First-principles data

r2SCAN ΔSCF on r2SCAN+rVV10 geometries gives a C atom (bonded to O and 2 C; one of 2 alike) of intact adsorbed acetylacetone (enol) on hydroxyl-covered α-Al₂O₃(1-102) bearing 4.1 bridging and 4.1 terminal OH per nm² (θ = 0.82 nm⁻²) (remark: at best metastable, as a reacted form is lower; less sure, as electrons probably drifted into a level that the hole pulls down) a C 1s core ionization energy (relative to the vacuum level of the surface with no adsorbate, calibrated using one experimental peak) of 292.52 eV.
HSE06 on r2SCAN geometries gives an H atom (neighbours Ga at 1.79 Å (which has 4 O), In at 1.84 Å (5 O); nearest O at 2.47 and 2.49 Å) at an O vacancy with one H 4.2 Å away (charge 0; as H on metal; the missing O was bonded to 1 In and 2 Ga; the metals nearest to the vacant site are In at 1.9 Å, Zn at 2.0 Å, In at 2.4 Å, In at 2.5 Å and Ga at 3.4 Å) in amorphous indium gallium zinc oxide with an atomic ratio of In:Ga:Zn = 4:1:1 (remark: a learned potential made the glass; the structure isn't a minimum in HSE06; this form is never the stable one in HSE06) a s contribution to the local spin moment in the PAW sphere of 0.002 electrons.
PBE0-D3(BJ)//ωB97X-D3(BJ) predicts that vapor-phase GeH₂ insertion into a bond of AlF₃ producing Al(GeH₂F)F₂ (remark: a species has a lower isomer) has an enthalpy of reaction at 298 K of -80.0 kJ mol⁻¹.
PBEsol gives the band of the rock of CH3 bonded to Si (mixed with the antisymmetric Si-C stretch of CH3 bonded to Si; the 2nd highest in wavenumber of 3 such; 2 modes per cell) at the reacting site after the step SiMe3(NMe2) → SiMe3* + NMe2* on adsorbate-free Cu(111) (0.9 nm² per periodic cell) (remark: such values missed their lab check in r2SCAN+rVV10; the product may have lower forms) an intensity-weighted average harmonic wavenumber of 695 cm⁻¹.
PBEsol ΔSCF on r2SCAN+rVV10 geometries gives a surface O atom (bonded to H and Zn, and to Ti of the adsorbate; 0.7 Å above the adsorbate-free surface's top heavy atom) beside the adsorbed product of the step O-H* + Ti(OiPr)4 → O-Ti(OiPr)3* + iPrOH on hydroxylated wurtzite ZnO(0001), with 5.6 bridging OH per nm² (coverage 0.92 per nm²) (remark: its lab check passed, but had no case like this; the slab has an unscreened polarization field; the slab's own field lowers the top's lines by roughly 0.2 eV against the substrate's; the product may have lower forms) an O 1s core ionization energy (relative to the vacuum level of the surface with no adsorbate, calibrated using one experimental peak) of 534.00 eV and an O 1s BE shift from the substrate signal of 0.48 eV.
RPBE//rev-vdW-DF2 predicts that the reaction Al(CH3)2Cl2* + TiCl3* → Ti(CH3)Cl3* + Al(CH3)Cl2* on Al-terminated Al3Ti(110) (remark: this method puts whole depositions too far uphill) has a ΔE_rxn (species adsorbed separately) of -0.29 eV.
LDA predicts that an anti-aligned CdCl₂ bilayer in the AbC AcB registry (stacking written from the bottom layer up, anion sites capitalized) (remark: not checked against measurements) has a d_int (distance between the layers' facing atomic planes) of 2.842 Å, a potential step (top vacuum minus bottom vacuum) of -8.5 mV, a rigid-layer shear (C) mode frequency of 16.7 cm⁻¹, an interlayer breathing frequency ωLB in the rigid-layer model of 32.2 cm⁻¹ and a change in average atomic-site electrostatic potential from the bottom layer to the top layer of -7.5 mV.
RPBE gives Mn-for-Ni substitution at the (101) twin boundary of MnP-structure NiSi (segregant areal density 0.99 nm^-2) (remark: not checked against measurements; a lower structure may exist; the solute's site lies off the boundary plane; the functionals disagree on the sign) a segregation energy at the most favorable site relative to the corresponding bulk NiSi site, negative if segregating of 0.42 eV.
rev-vdW-DF2 gives the band of the O-H stretch of weakly hydrogen-bonded OH bonded to Ga (one mode per cell) at the reacting site before the step O-GaMe2* + H2O → O-GaMe(OH)* + CH4 (earlier: GaMe3 binds at O-H and loses Me as CH4) on a-InGaZnO₄ terminated by OH at an areal density of 6.9 nm⁻² (1.2 nm² per periodic cell) (remark: one small patch, and a learned potential made the glass) an avg. bond length (stretching bonds) of 0.974 Å.
r2SCAN+rVV10 with HSE06 band edges gives Ti on Cd's site in zinc-blende CdTe (F-43m) (in the growth that favours it most, with chemical potentials relative to the elements of -0.69 eV for Ti and 0 eV for Cd) (remark: the defect may not keep this charge in a larger cell; not checked against measurements) a ΔEf(q = -1) with the Fermi energy at the VBM of 3.44 eV.
HSE06 gives P42/nmc tetragonal ZrO₂, Pr on 18.8% of cation sites, compensating O vacancies on 4.69% of O sites (zero stress, one Zr₂₆Pr₆O₆₁ special quasirandom structure (SQS)) (remark: not checked against measurements; the tetragonal cell is distorted, and is tetragonal only on average; nearer to cubic than to tetragonal) a shortest cell edge in the pseudocubic setting of 5.184 Å, a bpc (apc ≤ bpc ≤ cpc) of 5.193 Å and a longest edge of the pseudocubic cell of 5.210 Å.
PBEsol gives Ru self-diffusion along the coincidence interface of Ru(0001) with N-terminated TiN(111) (matched at 16:13 surface cells, rotated by 13.9°, TiN strained by 0.3% and 0.3%) (remark: the same calculation in r2SCAN missed its lab check; an idealized interface) an energy barrier for ruthenium-vacancy migration parallel to [2-1-10] of 2.47 eV, an energy barrier for ruthenium-vacancy migration parallel to [01-10] of 2.47 eV, an Em(Ru_i) along [2-1-10], self-interstitial of 1.87 eV and an Em(Ru_i) along [01-10], self-interstitial of 1.87 eV.
ωB97X-D3(BJ) predicts that the gas-phase reaction MoO2(acac)2 + SiH3NHSiH3 → MoO2(N(SiH3)2)(acac) + Hacac (second reactant: a molecular model of an imide bridge; surface modeled: silicon nitride; Hacac: acetylacetone (enol), acac: acetylacetonate) has a ΔSr(T = 298 K, P = 1 bar) of 11.9 J/(mol K) and a zero-point vibrational energy contribution to the heat of reaction of 3.2 kJ mol⁻¹.
r2SCAN predicts that antipolar orthorhombic (Pbca) HfO2 with Lu on 6.25% of the cation sites and compensating vacancies on 1.56% of the O sites (clamped to the polar phase's (111) plane at +2% biaxial strain, in its own lowest orientation, one quasi-random Hf30Lu2O63 cell) (remark: not checked against measurements) has a shortest cell edge in the pseudocubic setting of 5.070 Å, a bpc (apc ≤ bpc ≤ cpc) of 5.129 Å and a longest edge of the pseudocubic cell of 5.277 Å.
RPBE//rev-vdW-DF2 gives SiH₃CH₃(ads) on the mixed Mo–Si termination of tetragonal MoSi₂(110) (remark: the same calculation in rev-vdW-DF2 missed its lab check on binding energies) a ΔG_ads (harmonic approximation, 200 °C, 10 Pa) of 0.59 eV, a ΔG_ads (harmonic approximation, 300 °C, 10 Pa) of 0.83 eV and a ΔG_ads (harmonic approximation, 400 °C, 10 Pa) of 1.06 eV.
r2SCAN gives monoclinic (P21/c) HfO₂ with S on 6.25% of the anion sites (relaxed lattice, Hf₃₂O₆₀S₄ simulation cell) (remark: not checked against measurements) an energy relative to the polar o-phase (Pca2_1) of -76.9 meV per formula unit.
r2SCAN+rVV10 predicts that the isolated In adatom on Ir(111) at an A step (square microfacet) has a step attachment energy at the ascending step edge, relative to the terrace (negative if bound to the step) of -1.216 eV.
RPBE//r2SCAN+rVV10 predicts that the etch step (*Ge)(*Si)(*SiH)GeF + HF(g) + H2O(g) → (*Si)(*SiH)GeF2 + *GeH + H2O(g) (HF breaking the Ge-Ge back bond, with H2O as the proton's relay) on Si₀.₅Ge₀.₅(100)-2×1 with one H saturating the dangling bond of each dimer atom (Ge with F at 1.77 Å, Si at 2.40 and 2.47 Å and Ge at 2.44 Å in the initial state, 2.44 Å bond ruptured, 1.22 nm² per cell) (remark: r2SCAN+rVV10 missed its lab check on barriers; one random arrangement of the alloy) has a ΔE‡ relative to the adsorbed reactants of 1.81 eV, a ΔE‡ measured from the separated reactants of 1.37 eV and an Ea,rev (from adsorbed products) of 0.83 eV.
PBEsol ΔSCF on r2SCAN+rVV10 geometries gives a C atom (in CH3AlCl; bonded to 3 H and Al) of reacted AlMe2Cl (split into CH3AlCl (on O) and C2H6 (with CH3 from the slab, with no bond to the surface)) on (101)-oriented α-cristobalite SiO₂ with 4.9 × 10¹⁴ surface OCH₃ groups/cm² (θ = 0.61 nm⁻²) (remark: not checked against measurements; other products may be lower) a C 1s photoelectron binding-energy shift ΔEb, taking C bonded to 3 H and Al in gaseous AlCl(CH3)2 as zero of -1.91 eV.
r2SCAN+rVV10 predicts that oxygen vacancy near the HfSiO₄/Si(001) interface (2.7 Å into the amorphous HfSiO4 from interface 1, the upper (001) face of Si against HfSiO4, total charge 0, reaction: the O vacancy + H2 → 2 H on its cations) (remark: one path at one site in one model; not checked against measurements) has an EIS relative to neutral site + H₂(g) of 0.03 eV and an apparent reaction barrier measured from the isolated neutral site and gaseous H₂ of 0.67 eV.
PBEsol gives monoclinic (P21/c) Hf0.5Zr0.5O2 with Mg on 6.25% of the cation sites and compensating vacancies on 3.12% of the O sites (clamped to the polar phase's (111) plane at 0% biaxial strain, in its own lowest orientation, one quasi-random Hf15Zr15Mg2O62 cell) (remark: not checked against measurements; the monoclinic phase is strongly distorted) a relative energy with respect to the ferroelectric Pca2_1 film of 28.9 meV per formula unit.
HSE06 on r2SCAN geometries gives a Ga atom (bonded to 4 O; 2.99 Å from the defect) at interstitial H (charge +1; as a hydroxyl; nearest metals Ga at 2.4 Å, Zn at 2.5 Å, Ga at 3.0 Å, Ga at 3.1 Å and Ga at 3.2 Å) in amorphous Ga-Zn oxide (Ga:Zn = 5:1) (remark: such values missed their lab check; a learned potential made the glass) a ⁷¹Ga QCC (C_Q) of 22.2 MHz.
r2SCAN + T-matrix gives Sr on C's site in C (Fd-3m) (charge +1, 3 unpaired electrons) (remark: not checked against measurements; leaves out scattering by the defect's spin or reorientation) a first (lowest) phonon-scattering resonance frequency, from phase shifts, whether sharp or broad of 3.8 THz.
LAK on r2SCAN geometries gives Zn-doped BAs (F-43m, 3.12% of B sites substituted, 1.1×10²¹ cm⁻³) (neutral dopants in a periodic supercell, undoped r2SCAN lattice parameters, without SOC) (remark: not checked against measurements) a depth of EF below the valence-band edge for rigid undoped-host bands with the same hole count of 0.386 eV and a rigid-band density of states at the Fermi level of the undoped host at the same hole concentration of 4.8e+21 per eV per cm³.